Calculated properties

| Compound | Symmetry | Theory | Result |
|---|---|---|---|
| Cs2Rb4Zn2O5 | C2/m | DFT (r2SCAN) | m_e* along [101] 0.36 m0; electron effective mass along b 0.40 m0; m_e* along [101̄] 0.49 m0 |
| GeSi₂S₆ | C2/c | DFT (r2SCAN) | electron effective mass at 16° from the normal to the bc plane 0.40 m0; electron effective mass along b 0.88 m0; m_e* at 16° from c 1.4 m0 |
| Cs₃BS₃ | P2₁/c | r2SCAN+rVV10 | electron effective mass along b 1.1 m0; electron effective mass at 21° from [101̄] 2.6 m0; electron effective mass at 5° from [101] 5.1 m0 |
| BiAg₃Y₂Se₆ | C2/m | DFT (r2SCAN) | electron effective mass along b 0.18 m0; m_e* at 4° from c 0.66 m0; electron effective mass at 4° from the normal to the bc plane 6.1 m0 |
| WFe₂Sr₃O₉ | C2/m | r2SCAN+U | m_e* along c 0.71 m0 |
| ZnYKSe₃ | Cmcm | r2SCAN+rVV10 | effective electron mass in the a direction 0.30 m0; electron effective mass along b 1.2 m0; m_e* along c 1.2 m0 |
| C₄H₁₄MoN₂S₄ | P1̄ | r2SCAN+rVV10 | electron effective mass at 15° from [101̄] 3.7 m0; electron effective mass at 6° from [101] 6.0 m0; m_e* (⊥ ac) 43 m0 |
| SnTl₂K₂O₆ | C2/m | DFT (r2SCAN) | electron effective mass along b 0.31 m0; effective electron mass in the a direction 0.32 m0; out-of-plane (⊥ ab) electron effective mass m* 0.58 m0 |